First-principles data

Ta₃CrMo₂ [P4/mmm] by DFT (r2SCAN) => E_f -0.08 eV/atom
HfPt₅ [Cmmm] by SCAN+rVV10 => E_f -0.86 eV/atom
Cs₂Mg₂SnTe₄ [C2/m] by DFT (LDA) => E_f -0.85 eV/atom
Ga₂Al₃N₅ [R3m] by PET-OMAD-S (machine-learned potential) => E_f -1.12 eV/atom